First-principles data

transition-state theory on r2SCAN+rVV10 (no better than guessing on published processes) run on bare Mo(110) versus amorphous Al2O3 with 7.2 OH per nm², initial uptake of (cyclopentadienyl)indium with no inhibitor, precursor at 10 Pa (remark: this method missed its lab check on sticking probabilities; first steps on ideal surfaces, not a film's selectivity; one patch of a glass that a learned potential made; the slab has a lower form; this approach missed its lab check on selectivity; uptake on Mo(110) may be too high) finished: log10 of the uptake rate on Mo(110) over that on Al2O3 (150 °C) = 1.6, log10 of the uptake rate on Mo(110) over that on Al2O3 (250 °C) = 2.0, log10 of the uptake rate on Mo(110) over that on Al2O3 (350 °C) = 2.3